{"compound": "an O vacancy with added 2 H near the interface of amorphous Al2O3 on bixbyite In2O3(001)", "system": "0.1 Å into the amorphous Al2O3 from interface 1", "method": "HSE06", "remark": "one site in one model; one charge is only metastable; the passivant doesn't stay bonded at the defect; the defect moves or rebonds away from this site; includes a wider rearrangement of the stack; an unsure charge correction; this method missed its lab check", "transition level above valence band of bixbyite In2O3 (+4/+3) [eV]": 3.47}